Simulation summary

Li3Mn3O8 [#166] by r2SCAN, harmonic → r2SCAN wavenumber of the lowest Γ-point optical phonon (negative when imaginary) 128 cm^-1, r2SCAN maximum zone-center phonon frequency without the nonanalytic correction 667 cm^-1, lowest r2SCAN phonon frequency at zone-boundary points q = G/2 (negative if imaginary) 70 cm^-1, most negative vibrational frequency with the r2SCAN meta-GGA (0 if all frequencies are real) 0 cm^-1, phonon cutoff frequency from r2SCAN 687 cm^-1, mean phonon wavenumber at the r²SCAN level 407 cm^-1
Ca13Pb2Ti15Tc2O48 [#1] by DFT (r2SCAN) → volumetric mass density 4.77 g/cc, cohesive energy 6.32 eV atom⁻¹
Fe35Ga2Al7Si26 [#148] by DFT (r2SCAN) → net spin moment 0.00 Bohr magnetons per atom
Ni7Si2 [#162] by DFT (r2SCAN) → average volume per atom 10.4 A^3/atom